We ran scalar-relativistic r2SCAN on an isolated pair of neutral La and Re atoms (lowest electronic state found) and found that its E(HOMO) at a distance of 0.4 Å is -4.28 eV, its E(HOMO) at a distance of 0.45 Å is -3.53 eV, its E(HOMO) at a distance of 0.5 Å is -2.98 eV, its E(HOMO) at a distance of 0.6 Å is -2.35 eV, its E(HOMO) at a distance of 0.7 Å is -4.07 eV and its E(HOMO) at a distance of 0.8 Å is -2.57 eV.